Computed values

Formula	Symmetry	System	Method	Remark	Result	expt.
Co3Ti3Ge2Si	P-62m	-	LAK	-	DOS near E_F (about ±0.2 eV) 0.460 states/eV per atom; DOS spin polarization near E_F -13.11 %; maximum local spin moment 1.222 Bohr magnetons	-
Pt6GeSi2	P-6	pressurized to 9 GPa	optB88-vdW	-	DOS near E_F (about ±0.2 eV) 0.217 states/eV per atom	-
WSi3C4	P3m1	-	MS2	-	DOS near E_F (about ±0.2 eV) 0.264 states/eV per atom	-
L12 Pd3Fe	Pm-3m	-	vdW-DF	-	DOS near E_F (about ±0.2 eV) 0.842 states/eV per atom; average band velocity magnitude at E_F 2.773 10⁵ m/s; DOS spin polarization near E_F -50.81 %; maximum local spin moment 3.352 Bohr magnetons	ordered moment = 2.86 μB (Cu3Au type, for Fe)
SnSi3C2Ge2	Pm	under +3% shear between [001] and [010]	DFT (PBE)	-	DOS near E_F (about ±0.2 eV) 0.258 states/eV per atom; ΔE vs. the undeformed cell 1.728 meV/atom; shear stress 1.176 GPa	-
ordered Sn0.5Ge0.5	Fmmm	under +1.2% shear between [100] and [010]	DFT (PBE)	-	DOS near E_F (about ±0.2 eV) 0.402 states/eV per atom; average band velocity magnitude at E_F 8.797 10⁵ m/s; ΔE vs. the undeformed cell 0.370 meV/atom; shear stress 0.363 GPa	-
NbSe2 (niobium selenide)	-	sheet, in-plane strain: +0.5%, biaxial	DFT (LDA)	-	DOS near E_F (about ±0.2 eV) 0.953 states/eV per atom; ΔE vs. the undeformed cell 0.716 meV/atom; mean in-plane 2D stress (positive = tensile) 0.647 N/m	-
PtMoSe4 (platinum molybdenum selenide)	P2/m	-	r²SCAN+rVV10	-	DOS near E_F (about ±0.2 eV) 0.561 states/eV per atom	-
ordered Sn1.5Si0.5C	Cm	-	DFT (LDA)	-	DOS near E_F (about ±0.2 eV) 0.357 states/eV per atom	-
Hf2SC	P6_3/mmc	lattice fixed to that of Nb2SC	DFT (PBE)	-	DOS near E_F (about ±0.2 eV) 0.160 states/eV per atom	-
Li2TaTe2	P-4m2	-	DFT (PBEsol)	-	DOS near E_F (about ±0.2 eV) 0.776 states/eV per atom	-
cubic NbCaO3	-	-	DFT (PBE)	-	DOS near E_F (about ±0.2 eV) 0.237 states/eV per atom	-
CuPb2Sn2	Ccc2	on the lattice of AuPb2Sn2	DFT (PBEsol)	-	DOS near E_F (about ±0.2 eV) 0.521 states/eV per atom	-
GeIn2Te4	-	sheet, lattice fixed to that of GeBi2Te4	DFT (PBE)	doubtful	DOS near E_F (about ±0.2 eV) 0.184 states/eV per atom	-
Mn3Ni2AgP3 (manganese nickel silver phosphide)	Amm2	(001)-plane biaxial strain: +0.8%	RPBE	-	DOS near E_F (about ±0.2 eV) 0.661 states/eV per atom; DOS spin polarization near E_F -26.97 %; maximum local spin moment 2.487 Bohr magnetons	-
ordered Ta0.5Nb0.5Co3	P4/mmm	uniaxial strain ε = +3% along [001]	WC	-	DOS near E_F (about ±0.2 eV) 1.012 states/eV per atom	-
beta-Sn	-	-	DFT (LDA)	-	DOS near E_F (about ±0.2 eV) 0.453 states/eV per atom; average band velocity magnitude at E_F 13.10 10⁵ m/s	-
AsRuO3	R3m	(0001)-plane biaxial strain: +0.8%	DFT (PBEsol)	-	DOS near E_F (about ±0.2 eV) 0.607 states/eV per atom; ΔE vs. the undeformed cell 1.046 meV/atom; half-trace of the in-plane stress tensor (compression negative) 1.629 GPa	-
WTi4C5 (tungsten titanium carbide)	R-3m	(10-10)-plane biaxial strain: +2%	DFT (PBE)	-	DOS near E_F (about ±0.2 eV) 0.243 states/eV per atom; ΔE vs. the undeformed cell 14.39 meV/atom; half-trace of the in-plane stress tensor (compression negative) 10.99 GPa	-
K	Fm-3m	-	DFT (LDA)	-	DOS near E_F (about ±0.2 eV) 0.733 states/eV per atom; average band velocity magnitude at E_F 8.078 10⁵ m/s; structural energy difference ΔE relative to the bcc phase -3.67 meV/atom	-
LaIr3Si2 (lanthanum iridium silicide)	P6/mmm	(0001)-plane biaxial strain: -3%	DFT (PBE)	doubtful	DOS near E_F (about ±0.2 eV) 0.367 states/eV per atom	-
Cu	-	-	revTPSS	-	DOS near E_F (about ±0.2 eV) 0.292 states/eV per atom; average band velocity magnitude at E_F 11.05 10⁵ m/s	-
Pb2SnTiSe6 (lead tin titanium selenide)	Pmm2	-	DFT (PBE)	-	DOS near E_F (about ±0.2 eV) 0.146 states/eV per atom	-
ZrNi4In intermetallic	F-43m	-	DFT (PBE)	-	DOS near E_F (about ±0.2 eV) 0.839 states/eV per atom	-